First-principles data

Mg2WAu3 in P4/mmm by PBEsol → resistivity times mean free path, ρλ (along c) 17.31 10⁻¹⁶ Ω m²
ZnScZr2 in P4mm, no. 99 by r2SCAN (remark: doubtful: two programs disagree under PBEsol) → resistivity times mean free path, ρλ (along c) 42.66 10⁻¹⁶ Ω m²
PtRh2 in P-3m1, no. 164, at the lattice parameters of PtPd2 by r2SCAN → resistivity times mean free path, ρλ (along c) 4.513 10⁻¹⁶ Ω m²
V2Cu2C in R-3m, no. 166, at the lattice parameters of V2Pd2C by PBEsol → resistivity times mean free path, ρλ (along c) 12.94 10⁻¹⁶ Ω m²
LaCu2AsP in I4mm, no. 107, at the lattice parameters of LaRu2AsP by r2SCAN → resistivity times mean free path, ρλ (along c) 12.14 10⁻¹⁶ Ω m²
Au2Ni2AsP in P4mm by PBEsol → resistivity times mean free path, ρλ (along c) 10.78 10⁻¹⁶ Ω m²
SrCd2Sn2 in I4/mmm, no. 139, at the lattice parameters of SrCd2Ge2 by r2SCAN → resistivity times mean free path, ρλ (along c) 17.86 10⁻¹⁶ Ω m²
MoGaSb in I4mm by r2SCAN → resistivity times mean free path, ρλ (along c) 70.43 10⁻¹⁶ Ω m²
V2MoAu in P4/mmm by r2SCAN (remark: doubtful) → resistivity times mean free path, ρλ (along c) 7.941 10⁻¹⁶ Ω m²
Mo2Si in P4/nmm, no. 129 by r2SCAN → resistivity times mean free path, ρλ (along c) 26.77 10⁻¹⁶ Ω m²
Y2InCu3 in P4mm by r2SCAN → resistivity times mean free path, ρλ (along c) 26.22 10⁻¹⁶ Ω m²
rutile IrO2, -1.5% strain applied along the [001] axis by PBEsol → resistivity times mean free path, ρλ (along c) 16.27 10⁻¹⁶ Ω m², energy relative to the unstrained cell 3.757 meV/atom, uniaxial stress, positive in tension -7.518 GPa
Sr2AuGa3 in P-6m2, no. 187 by PBEsol → resistivity times mean free path, ρλ (along c) 13.47 10⁻¹⁶ Ω m²
HfAuZn4 in P6/mmm, no. 191 by r2SCAN → resistivity times mean free path, ρλ (along c) 8.845 10⁻¹⁶ Ω m²
CaRuIrAs2 in I-4m2, no. 119 by r2SCAN → resistivity times mean free path, ρλ (along c) 16.03 10⁻¹⁶ Ω m²
BaAuSn3 in I4mm, no. 107 by r2SCAN → resistivity times mean free path, ρλ (along c) 81.70 10⁻¹⁶ Ω m²
ZrPS in P4/nmm, no. 129 by r2SCAN → resistivity times mean free path, ρλ (along c) 78.30 10⁻¹⁶ Ω m²
BaCu2Ga2 in I4/mmm by r2SCAN → resistivity times mean free path, ρλ (along c) 25.83 10⁻¹⁶ Ω m²
Y2InC in R-3m, no. 166 by r2SCAN → resistivity times mean free path, ρλ (along c) 34.79 10⁻¹⁶ Ω m²
CTi2 in P-3m1, no. 164 by optB86b-vdW → resistivity times mean free path, ρλ (along c) 27.93 10⁻¹⁶ Ω m²
CuPd2In3 in P4/mmm, no. 123 by r2SCAN → resistivity times mean free path, ρλ (along c) 15.25 10⁻¹⁶ Ω m²
SrHfPd2Al in I-4m2 by PBEsol → resistivity times mean free path, ρλ (along c) 16.78 10⁻¹⁶ Ω m²
LaAu2Zn3 in P6/mmm, no. 191, at the lattice parameters of LaRh2Zn3 by PBEsol → resistivity times mean free path, ρλ (along c) 8.113 10⁻¹⁶ Ω m²
TiV2CN2 in P-3m1, on the lattice of TiNb2CN2 by PBEsol → resistivity times mean free path, ρλ (along c) 8.011 10⁻¹⁶ Ω m²
rock-salt TiC, -0.75% strain applied along the [001] axis by AM05 → resistivity times mean free path, ρλ (along c) 24.29 10⁻¹⁶ Ω m², energy relative to the unstrained cell 0.901 meV/atom, uniaxial stress, positive in tension -3.909 GPa
ScNi2Si2 in I4/mmm by PBEsol → resistivity times mean free path, ρλ (along c) 6.439 10⁻¹⁶ Ω m²
Zn2Ga in P-3m1, no. 164 by PBEsol → resistivity times mean free path, ρλ (along c) 8.735 10⁻¹⁶ Ω m²
CaIn3Zn in I4mm, no. 107 by r2SCAN → resistivity times mean free path, ρλ (along c) 62.13 10⁻¹⁶ Ω m²
PdInAu2Sn2 in R3m, no. 160 by PBEsol → resistivity times mean free path, ρλ (along c) 13.67 10⁻¹⁶ Ω m²
ScZrRh2 in P4/mmm, no. 123 by r2SCAN → resistivity times mean free path, ρλ (along c) 7.879 10⁻¹⁶ Ω m²
VMo in P4/nmm, no. 129, periodic 2/2 multilayer by r2SCAN → resistivity times mean free path, ρλ (along c) 6.980 10⁻¹⁶ Ω m²
TaNbAu in P4/nmm, no. 129, at the lattice parameters of TaNbPd by PBEsol → resistivity times mean free path, ρλ (along c) 12.14 10⁻¹⁶ Ω m²